Computed values

## gas-phase dissociative ionization e⁻ + InMe2(SiCl3) → InMe(SiCl3) + CH3⁺ + 2 e⁻
r²SCAN-D4//ωB97X-D3(BJ) results
remark: not checked against measurements
thermochemical threshold at 0 K: 12.54 eV

## hydroxylated MgO(111) surface with 13.1 bridging OH groups per nm², C atom (in C2H5S, which has no bond to the surface; bonded to 2 H, C and S) of the adsorbed product of the step OH* + EtSH → SEt* + H2O, adsorption density 1.09 nm⁻²
PBEsol ΔSCF on r²SCAN+rVV10 geometries results
remark: not checked against measurements; the product may have lower forms
core-level C 1s binding-energy shift (relative to C bonded to 2 H, C and S in gaseous EtSH): -3.31 eV

## solid Cu(C8H5F3NO)2 (C8H5F3NO has SMILES [O-]C(=Cc1ccccn1)C(F)(F)F), molecular crystal, space group P-1, 2 formula units per primitive cell
PBE0-D4//rev-vdW-DF2 results
remark: the same calculation in rev-vdW-DF2 missed its lab check on differences between like compounds
sublimation energy excluding zero-point and thermal contributions: 139.2 kJ/mol
solid-to-gas enthalpy change at 298 K: 135.1 kJ/mol
DFT-D4 dispersion term in the electronic sublimation energy: 152.2 kJ/mol

## 4H-SiC (P63mc), V on C's site, 4H polytype, quasi-cubic (k) C site, neutral, 3 unpaired electrons, V relaxed off the site, like an interstitial beside a vacancy, 1e20 defects/cm³, 300 K, relaxation-time approximation
r²SCAN + T-matrix and Boltzmann transport results
remark: this method missed its lab check; leaves out scattering by the defect's spin or reorientation
phonon frequency at 50% cumulative lattice thermal conductivity: 2.4 THz
phonon mean free path Λ corresponding to a normalized cumulative thermal conductivity of 50%: 1900 nm

## amorphous InGaZnO4 with a low mass density of 4.75 g cm⁻³, O atom (bonded to 2 Ga and 1 Zn; 3.77 Å from the defect) at an O vacancy (charge +2; the missing O was bonded to 1 In, 1 Ga and 1 Zn; nearest metals Zn at 2.0 Å, In at 2.3 Å, Ga at 2.9 Å, Zn at 3.2 Å and Ga at 3.3 Å)
DFT (r2SCAN) results
remark: such values missed their lab check; a learned potential made the glass
C_Q (e²qQ/h) of ¹⁷O: 5.61 MHz
asymmetry ηQ of the quadrupole coupling tensor: 0.60

## the first transition state in the aqueous cleavage of the Si-O bond of Si(OH)3-OSi(OH)3 (a cluster model of SiO2) by water (helped by NH3), 3 further explicit waters, etchant at 1 mol/L, associative path; at this point: Si-O forms and H transfer
B3LYP-D4/C-PCM results
interatomic distance r(Si-O) for the bond to the departing group: 1.643 Å
imaginary frequency magnitude: 398 cm^-1
length of the partially formed Si-O bond: 2.072 Å
angle between the incoming and leaving groups at the reaction center: 83 degrees

## amorphous gallium-zinc oxide (1:5 Ga:Zn), Zn atom (bonded to 4 O at 1.90 to 2.03 Å), defect-free, melt-quenched sample 1
r²SCAN with semicore states results
remark: such values missed their lab check; a learned potential made the glass
⁶⁷Zn NQCC (C_Q): -25.6 MHz

## platinum dialuminide (Fm-3m), V_Pt–Cl complex, chlorine absorbed from gaseous Cl2 at a site bordered by 8 Al, counting the cost of creating the vacancy by moving one Pt to its elemental phase
RPBE on rescaled r²SCAN geometries results
remark: not checked against measurements
energy of solution ΔE_sol (ZPE not included): 2.28 eV
energy of solution corrected for zero-point vibrations using r2SCAN frequencies: 2.28 eV

## hole-induced peroxide defect (self-trapped holes, net charge +2) in amorphous In-Ga-Zn oxide of atomic ratio In:Ga:Zn = 2:1:2, on atoms within a few Å of an O site at the top of the valence band, originally bonded to Zn at 1.97 Å, Zn at 2.01 Å, In at 2.12 Å, In at 2.15 Å
hybrid DFT (HSE06) results
remark: a learned potential made the glass; not checked against measurements, and a related check on crystals missed; one site in one model
trap depth Ec − Et (0/2+): 1.82 eV
trap level Et − Ev (0/2+): 0.49 eV

## TiN(111) slab capped by a complete O plane in place of the next N plane, with one O–H bond per three capping O atoms, surface O atom (bonded to 3 Ti, and to Hf of the adsorbate; 0.2 Å above the adsorbate-free surface's top heavy atom) beside intact adsorbed HfBr4, adsorption density 1.08 nm⁻²
RPBE ΔSCF on r²SCAN+rVV10 geometries results
remark: its lab check passed, but had no case like this; an idealized termination
O 1s core-electron binding energy (CEBE) from EF on a scale anchored to one measured line: 531.22 eV

## hydroxyl-covered monoclinic HfO2(-111) with OH densities of 2.3 nm⁻² (terminal) and 2.3 nm⁻² (bridging), surface Hf atom (bonded to 6 O, and to S of the adsorbate; 1.8 Å below the adsorbate-free surface's top heavy atom) beside intact adsorbed EtSH, adsorption density 0.76 nm⁻²
PBEsol ΔSCF on r²SCAN+rVV10 geometries results
remark: its lab check passed, but had no case like this; less sure for a transition metal in a compound
Hf 4f7/2 CLS relative to the substrate component: 0.10 eV

## Si–N bond cleavage by aqueous H2F3⁻ in the silicon nitride cluster model SiF3-NHSiH3, extra explicit waters: 3, etchant: 1 M, mechanism: associative, path: alternative to the lowest found
ωB97M-V/SMD//B3LYP-D4 results
remark: this method missed its lab check; ωB97M-V's Si-N barriers are far below those from measured etch rates
Gibbs energy of activation at 25 °C taken as the largest increase from the reactants or any preceding minimum: 38.2 kJ/mol

## pristine Ru(0001), surface Ru atom (bonded to 9 Ru, and to In of the adsorbate; level with the adsorbate-free surface's top heavy atom; one of 3 alike) beside the adsorbed product of the step InMe3 → InMe2* + Me*, adsorption density 0.99 nm⁻²
r²SCAN ΔSCF on r²SCAN+rVV10 geometries results
remark: its lab check passed, but had no case like this; the product may have lower forms
Ru 3d5/2 core-electron binding energy (CEBE) from EF on a scale anchored to one measured line: 279.65 eV
Ru 3d5/2 CLS relative to the substrate component: -0.34 eV
initial-state contribution to the Ru 3d5/2 core-level shift relative to the substrate peak: -0.28 eV
final-state (screening) contribution to the Ru 3d5/2 binding energy shift from the substrate line: -0.06 eV

## gas-phase ion-pair formation e⁻ + InMe2(dmp) → InMe(dmp)⁺ + CH3⁻ + e⁻, dmp: 3-dimethylaminopropyl
r²SCAN-D4//ωB97X-D3(BJ) results
remark: not checked against measurements
thermochemical threshold at 0 K: 7.62 eV

## wurtzite AlN with Mg on 16.7% of the cation sites and Ti on 16.7% of the cation sites, stress-free, one quasi-random Al32Mg8Ti8N48 cell
DFT (LDA) results
remark: the same calculation in r2SCAN+rVV10 missed its lab check
electromechanical coupling factor kt²: 14.4 %

## Mn(allyl)(g) + e⁻ → Mn(g) + allyl⁻(g)
PBE0-D3(BJ)//ωB97X-D3(BJ) results
remark: not checked against measurements
thermochemical threshold at 0 K: 0.88 eV

## gas-phase reaction SnCl3(StBu) → SnCl3 + StBu
a collision-limit estimate on ωB97M-V//PBE0-D3(BJ) results
remark: not checked against measurements
upper bound on log10(k∞/s⁻¹) at 200 °C: -11.1
upper bound on log10(k∞/s⁻¹) at 300 °C: -5.7
upper bound on log10(k∞/s⁻¹) at 400 °C: -2.0

## HZO (P-1), C substituting for Zr, alloy with ordered site occupancies
DD-RSH-CAM results
trap level Et − Ev (2−/0): 5.48 eV
trap depth Ec − Et (2−/0): 1.03 eV

## a regular Si-O bond near the interface of SiO2 on GaN(1-100), 1.3 Å into the amorphous SiO2 from interface 1, total charge 0, reaction: Si-O + H2 → Si-H + H-O
r²SCAN + harmonic transition-state theory results
remark: one path at one site in one model; only H's modes are counted; no tunnelling; not checked against measurements
ratio of forward rate constants for H and D, kf(H)/kf(D), at 125 °C: 1.2
ratio of forward rate constants for H and D, kf(H)/kf(D), at 400 °C: 1.6
kr,H/kr,D at 125 °C: 3.4
kr,H/kr,D at 400 °C: 2.3

## gaseous SbMe2(NHMe)
PBE0-D3(BJ) results
molecular dipole: 0.89 D
HOMO energy, E_HOMO: -6.37 eV
calculated H-L gap: 6.09 eV
ZPE correction to the electronic energy: 331.2 kJ/mol
standard entropy S° at 298 K: 395 J/(mol K)
strongest IR band position (harmonic): 2987 cm^-1

## gas-phase dissociative electron attachment e⁻ + toluene → CH2Ph⁻ + H
B2GP-PLYP-D3(BJ)//ωB97X-D3(BJ) results
remark: not checked against measurements
thermochemical threshold at 0 K: 2.91 eV

## a-InGaZnO (In:Ga:Zn = 1:3:2), O atom (bonded to 1 In and 2 Ga; 3.03 Å from the defect) at an O vacancy holding one H (charge -1; as H on metal; the missing O was bonded to 2 In and 1 Ga; nearest metals Ga at 1.8 Å, In at 1.8 Å, In at 2.0 Å, Ga at 3.2 Å and Ga at 3.2 Å)
HSE06 on r²SCAN geometries results
remark: such values missed their lab check; a learned potential made the glass; it may ionize in a larger cell; metals trap two of the electrons, and in HSE06 such forms are almost never as stable as charge +1
C_Q (e²qQ/h) of ¹⁷O: 5.72 MHz

## amorphous indium-zinc oxide (2:1 In:Zn), Zn atom (bonded to 3 O; to 4 O without the defect; 2.39 Å from the defect) at an O vacancy holding one H (charge -1; as H on metal; the missing O was bonded to 3 In; nearest metals In at 1.5 Å, In at 2.1 Å, In at 2.4 Å, Zn at 2.4 Å and In at 3.6 Å)
HSE06 on r²SCAN geometries results
remark: such values missed their lab check; a learned potential made the glass; it may ionize in a larger cell; metals trap two of the electrons, and in HSE06 such forms are almost never as stable as charge +1; includes a lasting rearrangement of the glass
⁶⁷Zn NQCC (C_Q): 46.5 MHz

## the reaction Ni(PF3)4* → Ni(PF3)3* + PF3* on Ni/Si-terminated NiSi(111) precovered with 13.0 Si per nm², 1.54 nm² cell
harmonic transition-state theory on optB88-vdW//rev-vdW-DF2 results
remark: the same calculation in rev-vdW-DF2 missed its lab check on clean surfaces' barriers; the surface itself rearranges; the search may have missed a lower arrangement of the layer
log10(k1/s⁻¹), forward step, T = 200 °C: 5.6
log10(k1/s⁻¹), forward step, T = 300 °C: 6.9
log10(k1/s⁻¹), forward step, T = 400 °C: 7.8
common logarithm of the rate constant of the back reaction in s⁻¹ per site, at 300 °C and unit coverages: 3.2
log10 of the reactive uptake coefficient per gas-surface collision at T = 300 °C: -4.4